Computed values

Within PBEsol on HSE06 geometries, an O vacancy with 2 N in place of 2 O beside it (charge +5; spin moment 1 μB; 4.0 Å into the amorphous InGaZnO4 from the interface; nearest its centre are N at 1.0 Å, N at 1.0 Å and O at 2.6 Å) in a stack of amorphous SiO2 on amorphous InGaZnO4 (model 2) (remark: atoms' shifts narrowly missed their lab check; one small model of the interface; includes a wider rearrangement of the stack; an unsure alignment; atoms move off their sites; the defect has rebonded away from its first site) is found to have an initial-state O 1s binding energy shift due to the defect, for a single atom 2.6 Å from the defect centre of 1.62 eV, a defect-induced O 1s XPS binding energy shift in the initial-state approximation for an atom located 2.8 Å from the center of the defect, ranked 3rd of the 3 types there in descending order of value of 0.41 eV, an initial-state contribution to the defect-induced O 1s binding-energy shift ΔEB of an individual atom 2.8 Å from the defect center (algebraically 2nd highest of 3 distinct shifts at that distance) of 0.47 eV, an initial-state contribution to the defect-induced O 1s binding-energy shift ΔEB of an individual atom 2.8 Å from the defect center (algebraically largest of 3 distinct shifts at that distance) of 0.63 eV, an initial-state Ga 2p binding energy shift due to the defect, for a single atom 3.0 Å from the defect centre of 1.06 eV and an initial-state In 3d binding energy shift due to the defect, for a single atom 3.2 Å from the defect centre of 1.15 eV.
An In atom (bonded to 5 O at 2.05 to 2.15 Å; 2.3 Å from the defect's centre; 2.1 Å into the amorphous InGaZn4O7 from the interface) at an O vacancy (charge +2; 1.4 Å into the amorphous InGaZn4O7 from the interface) in a stack of a-Al2O3 on a-InGaZn4O7 was studied in PBEsol ΔSCF on HSE06 geometries (remark: atoms' shifts narrowly missed their lab check; one small model of the interface), where its defect-induced shift in the In 3d binding energy of the same atom equals 0.61 eV, its In 3d core-level shift in the initial-state approximation, with respect to the same atom in the absence of the defect equals 0.67 eV and its final-state contribution to the In 3d core-level shift relative to the same atom without the defect equals -0.06 eV.
nitrogen interstitial close to the SiO2/Si3N4 interface (1.2 Å inside a-SiO2 from interface 1, coordinated by 1 N (q = +3) or 3 Si (q = -3)) was studied in HISS (remark: one site in one model; includes a wider rearrangement of the stack; the defect moves or rebonds away from this site; not converged with the cell's size; its depth differs with its charge; the same calculation in HSE06 missed its lab check), where its thermodynamic transition level ε(-1/-3) relative to the valence band maximum of amorphous Si3N4 equals 3.33 eV.
Within HSE06, Cd-doped wurtzite ZnS with Cd on 4.17% of cation sites (zero pressure, one Zn46Cd2S48 SQS) (remark: not checked against measurements) is found to have a lattice constant a of 3.848 angstrom and a cell parameter c of 6.299 angstrom.